DFT results

barium stannate/YLuO<sub>3</sub>, coherently strained to (001)-oriented YLuO<sub>3</sub>
functional: a dielectric-dependent hybrid+SOC
valence band offset E<sub>v</sub>(BaSnO<sub>3</sub>) − E<sub>v</sub>(YLuO<sub>3</sub>): -1.036 eV
calculated energy gap of BaSnO<sub>3</sub>: 3.351 eV
calculated energy gap of YLuO<sub>3</sub>: 6.357 eV

TiSi on InP(110)
functional: r²SCAN
energy per unit interface area: 0.46 J m⁻²

Ag<sub>2</sub>BaGeS<sub>4</sub>(001) with a lutetium titanate (100) overlayer
functional: r2SCAN+rVV10 with HSE06 band edges
valence band offset E<sub>v</sub>(Lu<sub>2</sub>Ti<sub>2</sub>O<sub>7</sub>) − E<sub>v</sub>(Ag<sub>2</sub>BaGeS<sub>4</sub>): -2.09 eV
conduction band offset E<sub>c</sub>(Lu<sub>2</sub>Ti<sub>2</sub>O<sub>7</sub>) − E<sub>c</sub>(Ag<sub>2</sub>BaGeS<sub>4</sub>): 0.55 eV

fluorine interstitial at the NiGe(101)/Ge(111) interface, 1.79×10¹⁴ per cm²
functional: r²SCAN
remark: another sort of site lies lower; the Fermi level reaches a band edge; an idealized interface; this method failed its lab check
electron SBH: 0.37 eV
p-type Schottky barrier height: -0.01 eV

ScPd<sub>2</sub>Ga/6H-SiC(0001) metal-semiconductor junction
functional: r2SCAN with HSE06 band edges
remark: this method failed its lab check
n-type barrier height: 1.42 eV
p-type barrier height: 1.49 eV

hafnium disulfide/bismuth tellurochloride heterobilayer
functional: r2SCAN+rVV10
E<sub>b</sub>: 10.66 meV/Å^2
separation between the two sheets: 3.297 angstrom
dipole-induced potential step at the interface: 0.035 eV

P21/c La2Si2O7(001) on P63/mmc Ru(10-10)
functional: r2SCAN+rVV10
remark: this method missed its lab check
out-of-plane static dielectric constant of the film: 10.8

TaSi2 on Si(110)
functional: r²SCAN
energy per unit interface area: 1.58 J m⁻²

yttrium monotelluride/3C-SiC(110) metal-semiconductor junction
functional: r²SCAN
energy per unit interface area: 1.70 J m⁻²

Tl on ZnS(001)
functional: r²SCAN
energy per unit interface area: 0.26 J m⁻²

amorphous Ga<sub>0.6</sub>Lu<sub>0.4</sub>O<sub>1.5</sub>/4H-SiC
functional: dielectric-dependent PBE0
remark: a learned potential made the glass
calculated band-gap energy of the gate insulator: 5.097 eV

amorphous hafnium oxide–Ta<sub>3</sub>Ru interface
functional: r2SCAN with HSE06 band edges
remark: a learned potential made the glass; doubtful
p-type barrier height: 4.044 eV

I41md NbP(101) on P63/mmc MoTe2(0001)
functional: r2SCAN+rVV10 with HSE06 band edges
remark: this method failed a lab check: a barrier's change between two metals on one substrate
n-type barrier height: 0.34 eV
p-type barrier height: 0.87 eV

gallium nitride/aluminum nitride, coherently strained to (10−10)-oriented Al<sub>0.4375</sub>Ga<sub>0.5625</sub>N
functional: HSE06+SOC
conduction band offset E<sub>c</sub>(AlN) − E<sub>c</sub>(GaN): 1.175 eV
calculated energy gap of GaN: 3.364 eV
calculated energy gap of AlN: 5.424 eV
experiment: the interface of AlN with GaN: conduction band offset 1.75 eV (in size, approximate value)

KAs(001) deposited on tetragonal barium titanate (100)
functional: r2SCAN+rVV10
work of separation per unit area: 0.77 J m⁻²
shortest interatomic distance across the interface: 2.62 angstrom
interfacial dipole shift: -2.25 eV

amorphous La<sub>0.8</sub>Al<sub>0.2</sub>O<sub>1.5</sub>/InGaAs<sub>2</sub>
functional: r2SCAN with hybrid band edges
remark: a learned potential made the glass; this method failed its lab check
electron injection barrier: 2.986 eV
hole injection barrier: 1.981 eV